Calculated properties

| formula | symmetry | system | method | remark | result |
|---|---|---|---|---|---|
| PtZrSe2Te2 | P3m1, no. 156 | neutral Zr_{Pt} center (next to 3 Se and 3 Te), 36 atoms per supercell | rVV10 | - | DOS within ~0.4 eV of E_F 0.408 states/eV per atom |
| ZnCuNiRh | F-43m, no. 216 | Co_{Cu} center, 1-in-8 replacement | AM05 | - | DOS within ~0.4 eV of E_F 1.167 states/eV per atom; spin polarisation in the vicinity of the Fermi level -28.93 %; net μ_spin per cell 6.841 Bohr magnetons; highest spin moment of any atom 2.073 Bohr magnetons |
| Ca5Si2Bi | Fmmm, no. 69 | neutral Ca_{i} center, 32 atoms per supercell | v2-sregTM | doubtful: the average over energy may be far from the value at the Fermi level itself, and can even change the other way | DOS within ~0.4 eV of E_F 0.432 states/eV per atom |
| Y8Te | P-62m, no. 189 | - | HSE06 | - | DOS within ~0.4 eV of E_F 0.849 states/eV per atom |
| Ti5ZrC6 | C2/m, no. 12 | neutral v_{C} center (site 1 of 2), 36 atoms per supercell | MVS | - | DOS within ~0.4 eV of E_F 0.183 states/eV per atom |
| L10 IrV | P4/mmm, no. 123 | Mo_{Ir} center, 1-in-16 replacement | r2SCAN | - | DOS within ~0.4 eV of E_F 0.912 states/eV per atom |
| 4Hc-TaSe2 | P63mc | Cd substituting for Ta (site 1 of 2), 1 in 12 | optB88-vdW | - | DOS within ~0.4 eV of E_F 0.640 states/eV per atom |
| TaSi7C8 | R3m, no. 160 | N_{C} center (site 7 of 8), doped with 12.5% nitrogen | r2SCAN | - | DOS within ~0.4 eV of E_F 0.106 states/eV per atom |
| D022 Pt3V | - | Ir_{V} center, 1-in-8 replacement | vdW-DF-C09 | - | DOS within ~0.4 eV of E_F 0.925 states/eV per atom; spin polarisation in the vicinity of the Fermi level 16.69 %; net μ_spin per cell 3.454 Bohr magnetons; highest spin moment of any atom 0.902 Bohr magnetons |
| Sn3FeMn2 | Cmmm, no. 65 | Al_{Sn} center (site 1 of 2), 1-in-18 replacement | r2SCAN+rVV10 | - | DOS within ~0.4 eV of E_F 0.535 states/eV per atom; spin polarisation in the vicinity of the Fermi level -12.75 %; net μ_spin per cell 50.84 Bohr magnetons; highest spin moment of any atom 3.506 Bohr magnetons |
| CoRuVSi3 | R3m, no. 160 | Pt_{Ru} center, 1-in-4 replacement | rMS-RPBEl | - | DOS within ~0.4 eV of E_F 0.593 states/eV per atom |
| Zn6RuFe | Cmcm, no. 63 | - | GAM | not the ground state | DOS within ~0.4 eV of E_F 0.430 states/eV per atom; spin polarisation in the vicinity of the Fermi level -43.51 %; highest spin moment of any atom 2.405 Bohr magnetons |
| Cu2YCa2 | P4/mbm, no. 127 | neutral O_{i} center, 30 atoms per supercell | vdW-DF-C09 | - | DOS within ~0.4 eV of E_F 0.730 states/eV per atom |
| CaMgYZn | F-43m | Cu substituting for Zn, 1 in 8 | r2SCAN | - | DOS within ~0.4 eV of E_F 0.667 states/eV per atom |
| Ga4Pt2RhBa | R-3m, no. 166 | neutral v_{Rh} center, 32 atoms per supercell | r2SCAN+SOC | - | DOS within ~0.4 eV of E_F 0.385 states/eV per atom |
| CuSr2O3 | Immm, no. 71 | Mg_{Cu} center, 1-in-5 replacement | r2SCAN | - | DOS within ~0.4 eV of E_F 0.124 states/eV per atom |
| SnMoTi | I4/mmm, no. 139 | neutral v_{Sn} center, 30 atoms per supercell | LDA | - | DOS within ~0.4 eV of E_F 0.822 states/eV per atom |
| PtSr3 | R-3c, no. 167 | - | r2SCAN | - | DOS within ~0.4 eV of E_F 0.661 states/eV per atom |
| AgAl5 | P3m1 | - | r2SCAN | - | DOS within ~0.4 eV of E_F 0.343 states/eV per atom |
| Sr2PtCu3Ge4 | C222 | Al substituting for Ge (site 3 of 3), 1 in 12 | SOGGA | - | DOS within ~0.4 eV of E_F 0.436 states/eV per atom |
| Co3Ti5 | P4/mmm, no. 123 | - | r2SCAN | - | DOS within ~0.4 eV of E_F 0.754 states/eV per atom; spin polarisation in the vicinity of the Fermi level 18.77 %; highest spin moment of any atom 1.343 Bohr magnetons |
| AgTi2 | I4/mmm, no. 139 | Na_{Ag} center, doped with 20% sodium | r2SCAN+SOC | - | DOS within ~0.4 eV of E_F 0.763 states/eV per atom |
| TaNbW2 | F-43m | Zr substituting for Ta, 12.5% Zr | optB88-vdW | - | DOS within ~0.4 eV of E_F 0.747 states/eV per atom |
| Zr5Te4 | I4/m, no. 87 | - | MS2 | - | DOS within ~0.4 eV of E_F 0.654 states/eV per atom |